HSEsol predicts that Ba₄SnPb₃S₈ (barium tin lead sulfide) (P1, #1) (remark: doubtful: it includes the strain energy of another functional's geometry) has an E_mix (ref. BaSnS₂ and BaPbS₂, both P21/c) of 0.474 meV atom⁻¹.